Simulation summary

[r2SCAN] Mg₂ZnSn in P4/mmm: imaginary dielectric function ε2 (interband only) at 0.5 eV = 51, imaginary dielectric function ε2 (interband only) at 0.75 eV = 14, imaginary dielectric function ε2 (interband only) at 1 eV = 9.0, imaginary dielectric function ε2 (interband only) at 1.25 eV = 20, imaginary dielectric function ε2 (interband only) at 1.5 eV = 41, imaginary dielectric function ε2 (interband only) at 2 eV = 29
[r2SCAN] Ti₄VH₁₀ in I4/m: imaginary dielectric function ε2 (interband only) at 3 eV = 10, imaginary dielectric function ε2 (interband only) at 5 eV = 4.1
[r2SCAN] ordered SrMg₂.₅Zn₂.₅ in Pmmm: imaginary dielectric function ε2 (interband only) at 3 eV = 8.8, imaginary dielectric function ε2 (interband only) at 5 eV = 2.3
[r2SCAN] SrPtAgGa₂ in P4/nmm: imaginary dielectric function ε2 (interband only) at 0.5 eV = 74, imaginary dielectric function ε2 (interband only) at 0.75 eV = 53, imaginary dielectric function ε2 (interband only) at 1 eV = 37, imaginary dielectric function ε2 (interband only) at 1.25 eV = 29, imaginary dielectric function ε2 (interband only) at 1.5 eV = 21, imaginary dielectric function ε2 (interband only) at 2 eV = 13
[r2SCAN] ZrIrGa in Pnma: imaginary dielectric function ε2 (interband only) at 3 eV = 17, imaginary dielectric function ε2 (interband only) at 5 eV = 11
[r2SCAN] Mg₄Ag₄Zn₃ in I4/mmm: imaginary dielectric function ε2 (interband only) at 3 eV = 8.4, imaginary dielectric function ε2 (interband only) at 5 eV = 2.2
[r2SCAN] WPt₃ in I4/mmm: imaginary dielectric function ε2 (interband only) at 3 eV = 32, imaginary dielectric function ε2 (interband only) at 5 eV = 7.9
[r2SCAN] Ni₄CuGa₃ in P4/mmm: imaginary dielectric function ε2 (interband only) at 3 eV = 7.2, imaginary dielectric function ε2 (interband only) at 5 eV = 12
[r²SCAN+rVV10] Sr₆PdPt in Amm2: imaginary dielectric function ε2 (interband only) at 0.5 eV = 65, imaginary dielectric function ε2 (interband only) at 0.75 eV = 47, imaginary dielectric function ε2 (interband only) at 1 eV = 29, imaginary dielectric function ε2 (interband only) at 1.25 eV = 18, imaginary dielectric function ε2 (interband only) at 1.5 eV = 15, imaginary dielectric function ε2 (interband only) at 2 eV = 7.8
[r2SCAN] LaMg₄Ni₂ in P4₂/mnm: imaginary dielectric function ε2 (interband only) at 3 eV = 8.8, imaginary dielectric function ε2 (interband only) at 5 eV = 3.3
[r2SCAN] Mg12PdIn3 in P4/mmm: imaginary dielectric function ε2 (interband only) at 3 eV = 6.5, imaginary dielectric function ε2 (interband only) at 5 eV = 1.4
[r2SCAN] Nb₂GaN in P6₃/mmc: imaginary dielectric function ε2 (interband only) at 3 eV = 17, imaginary dielectric function ε2 (interband only) at 5 eV = 10